Crystal, Space group, Case, Functional, Remark, Result, observed
ordered Hf0.5Ti0.5Si2, Amm2, -, DFT (PBE), doubtful: it includes the strain energy of another functional's geometry, formation energy from the elements -0.55 eV/atom, -
CGeSi6, P3m1, "(11-20) surface, 7.4 Å film", DFT (PBE), -, calculated electronic band gap 0.53 eV, -
YAl4N5, Immm, -, SevenNet-l3i5+D3(BJ) (machine-learned potential), -, formation energy from the elements -1.30 eV/atom, -
SnCuAs2, I-42d, -, MACE-MPA-0 (machine-learned potential), -, C44 26.19 GPa, -
Pt2TiTeSSe4, -, sheet, rSCAN, doubtful: it includes the strain energy of another functional's geometry, formation energy from the elements -0.61 eV/atom, -
(110)-oriented NiCoFe2 surface, Pmmm, 6.1 Å thin film, r2SCAN meta-GGA, -, N(E) within ~0.2 eV of E_F 0.975 states/eV per atom; spin polarization ratio near the Fermi energy -74.38 %; maximum site-projected spin moment 2.984 μ_B, -
CsRbNi2Cl6, P-6m2, "neutral Cl vacancy (site 1 of 2), 30-atom cell, from the pure elements", DFT (PBEsol), doubtful: it includes the strain energy of another functional's geometry, ΔE_f 2.32 eV, -
Si4C3Ge, P-4m2, "neutral C_{Si} (next to 2 C), 32-atom simulation cell, with respect to the elemental phases", DFT (PBEsol), doubtful, ΔE_f 1.78 eV, -
Nb2CSn MAX phase, P63/mmc, "B_{C}, substitution level 1/8", r2SCAN meta-GGA, -, ΔE_sub 0.12 eV, -
Ga9NbTaZr, Cm, -, SCAN, -, N(E) within ~0.4 eV of E_F 0.198 states/eV per atom, -
CdTeMoO6, P-421m, "sheet, 1-layer", HSE06@PBE, -, calculated electronic band gap 4.61 eV, "bulk CdTeMoO6 (tetragonal, P-421m): band gap = 3.59 eV"
(11-20)-oriented ordered Ga0.5Al0.5As surface, P3m1, 12.0 Å thin film, r2SCAN+D4, -, calculated electronic band gap 1.53 eV, -
InSc2YN4, R3m, "neutral V_{N} (next to 3 Sc and 3 Y), 32-atom simulation cell, with respect to the elemental phases", optB88-vdW, doubtful: it includes the strain energy of another functional's geometry, ΔE_f 4.79 eV, -
(11-20)-oriented ZrCdCSe surface, P3m1, 6.0 Å thin film, DFT-LDA, -, IP 3.56 eV, -
Sn2Si3Ge5C10, C2, -, MACE-MPA-0 (machine-learned potential), -, Voigt–Reuss–Hill shear modulus 102.2 GPa; VRH Young's modulus 256.5 GPa; highest phonon frequency at q = 0 for the cell used in the calculation 726.5 cm-1; enthalpy of mixing ΔH_mix from the I-4m2 end members SnSi4C5 and SnGe4C5 18.79 meV per atom; ν_H 0.255; Vickers hardness (empirical model) 15.43 GPa, -
InScO3, C2/m, -, DFT (PBE), -, separation of the closest pair of atoms 2.006 Å, -